DFT results

| formula | symmetry | system | experimental value | method | remark | result |
|---|---|---|---|---|---|---|
| Zr2Ti2PbAs | I4mm | on the lattice of Zr2Ti2PbSb | - | vdW-DF-C09 | - | electronic density of states near the Fermi level (within about 0.2 eV) 0.910 states/eV per atom |
| Hf2Ga | #139 | in the Ti2Ga lattice | - | DFT (LDA) | - | electronic density of states near the Fermi level (within about 0.2 eV) 0.724 states/eV per atom; Fermi velocity averaged over the Fermi surface 4.201 10⁵ m/s |
| AuMnS2 | #166 | in the AuCoS2 lattice | - | DFT-r2SCAN | doubtful: the cells may be in different spin or electronic states, so their differences needn't come from the stated change | electronic density of states near the Fermi level (within about 0.2 eV) 0.173 states/eV per atom |
| ZrTi2Se6 | #164 | [1-100] axis strained uniaxially by -1.2% | - | mBEEF | - | electronic density of states near the Fermi level (within about 0.2 eV) 0.127 states/eV per atom |
| Lu2ZrIn | #123 | in the Sc2ZrIn lattice | - | DFT-HSE06 | - | electronic density of states near the Fermi level (within about 0.2 eV) 0.619 states/eV per atom |
| Ti3ReCo2 | P4/mmm | - | - | OFR2 | - | electronic density of states near the Fermi level (within about 0.2 eV) 0.705 states/eV per atom |
| Ni6Cu2C | #225 | in the Ni6Zn2C lattice | - | DFT-r2SCAN | - | electronic density of states near the Fermi level (within about 0.2 eV) 0.988 states/eV per atom |
| Ag2CuSiTe4 | I-42m | +1% uniaxial strain along [001] | - | DFT-r2SCAN | - | electronic density of states near the Fermi level (within about 0.2 eV) 0.485 states/eV per atom; E_strain 0.215 meV/atom; tension-positive uniaxial stress 0.330 GPa |
| MnPd | #65 | - | MnPd (CuAuI type, P4/mmm): ordered moment 4.4 μB (for Mn, 298 K, neutron diffraction) | DFT-PBEsol | not the ground state | electronic density of states near the Fermi level (within about 0.2 eV) 0.475 states/eV per atom; degree of spin polarisation around EF -27.34 %; largest single-site spin moment (m_max) 3.855 μ_B |
| LaRhAl5 | #123 | - | - | N12-SX | - | electronic density of states near the Fermi level (within about 0.2 eV) 0.200 states/eV per atom |
| WRh3 | I4/mmm | at 5 GPa | - | DFT-PBEsol | - | electronic density of states near the Fermi level (within about 0.2 eV) 1.014 states/eV per atom; Fermi velocity averaged over the Fermi surface 3.353 10⁵ m/s |
| Pb2SnNbO6 | #160 | - | - | r2SCAN+rVV10 | - | electronic density of states near the Fermi level (within about 0.2 eV) 0.283 states/eV per atom |
| Heusler YPd2Sn | - | under 2.5 GPa pressure | - | SOGGA | - | electronic density of states near the Fermi level (within about 0.2 eV) 0.503 states/eV per atom; Fermi velocity averaged over the Fermi surface 5.043 10⁵ m/s |
| VNi5 | Cmmm | - | - | DFT (LDA) | - | electronic density of states near the Fermi level (within about 0.2 eV) 1.073 states/eV per atom |
| ZrIn3 | I4/mmm | - | - | r2SCAN+D3(BJ)-ATM | - | electronic density of states near the Fermi level (within about 0.2 eV) 0.327 states/eV per atom; Fermi velocity averaged over the Fermi surface 6.893 10⁵ m/s |
| IrCuMg4 | #123 | - | - | DFT-PBEsol | - | electronic density of states near the Fermi level (within about 0.2 eV) 0.341 states/eV per atom; orientationally averaged unscreened plasma frequency 5.528 eV; Drude ħω_p (ab-plane component) 5.546 eV; c-axis unscreened plasma energy 5.492 eV; product of resistivity and electron mean free path, averaged over directions 13.66 10⁻¹⁶ Ω m²; (ρλ)_ab 13.64 10⁻¹⁶ Ω m² |